[r2SCAN+rVV10] Si(100)-(2×1), with one F on each dimer atom, etch step F2(g) → F (on a further Si) + F (on a further Si and a further Si), with the surface's Si-Si parted (the first reaction of F2 near the Si-Si back bond of (*Si)SiF3; once the site has reacted with 2 F2), 1.18 nm² cell (remark: this method missed its lab check on barriers; a lower path may exist; another bond may react more easily; the saddle may be that of another motion): activation barrier relative to the adsorbed state = 0.08 eV, transition-state energy relative to the separated reactants = -0.07 eV, backward reaction barrier = 5.80 eV, overall barrier (largest rise from any state to a later one) = 0.08 eV
[r2SCAN+rVV10] OH-covered a-SiO2 with 4.1 OH nm⁻², reaction O-H* + (O)2Zr(NMe2)2* → (O)3Zr(NMe2)* + HNMe2 (later ligand exchange; following O-H* + Zr(NMe2)4 → O-Zr(NMe2)3* + HNMe2 and then O-H* + O-Zr(NMe2)3* → (O)2Zr(NMe2)2* + HNMe2; the grafted Zr is bonded to two O of the surface), in-plane supercell area 1.45 nm² (remark: this method missed its lab check on barriers; may be largely strain; no saddle was found; one patch of a glass that a learned potential made): barrier height with respect to the start of the path = 0.00 eV, max(Ej − Ei) over all states i and later states j of the reaction path, including the desorbed state = 1.05 eV